Within PBEsol, neutral O in an interstitial position (O_i) in Ta3HfC4 (space group Cmmm, no. 65) (pure-element reservoirs, 32-atom supercell) is found to have a defect formation enthalpy ΔH_f of 1.76 eV.